Within r²SCAN+rVV10, C7H4Cl2N4 (P21/c) is found to have an electron effective mass along a direction 17° from the reciprocal axis c* of 1.7 mₑ, an effective mass of electrons along the crystallographic b axis of 2.6 mₑ and an electron effective mass in a direction tilted 17 degrees from the a axis of 3.6 mₑ. rhombohedral Ba3BiB3O9 (#148) was studied in r²SCAN, where its electron mass m* in the basal (ab) plane equals 3.0 mₑ and its conduction-band effective mass along c equals 2.0 mₑ. Zn2Ge3O8 (C2/m) was studied in r²SCAN, where its effective mass of electrons along the crystallographic b axis equals 0.27 mₑ, its me* at 2° from c equals 0.28 mₑ and its me* (2° from a*) equals 0.34 mₑ. rhombohedral AlAgSiO4 (#161) was studied in r²SCAN, where its electron mass m* in the basal (ab) plane equals 0.68 mₑ and its conduction-band effective mass along c equals 0.56 mₑ. Within r²SCAN, orthorhombic TaAuS3 (#62) is found to have an effective mass of electrons along the crystallographic b axis of 0.88 mₑ, an electron m* (∥ a) of 1.7 mₑ and a conduction-band effective mass along c of 7.0 mₑ. CaCoTe2O8 (Cmmm) was studied in r²SCAN+U, where its conduction-band effective mass along c equals 0.33 mₑ, its electron m* (∥ a) equals 0.40 mₑ and its effective mass of electrons along the crystallographic b axis equals 0.77 mₑ. triclinic AcB2O4Br (#2) was studied in r²SCAN, where its me* (7° from a*) equals 0.62 mₑ, its effective electron mass along a direction 6° from [010] equals 3.5 mₑ and its electron effective mass along a direction 7° from the reciprocal axis c* equals 8.9 mₑ. tetragonal BeZnO2 (#122) was studied in r²SCAN, where its electron mass m* in the basal (ab) plane equals 0.39 mₑ and its conduction-band effective mass along c equals 0.41 mₑ.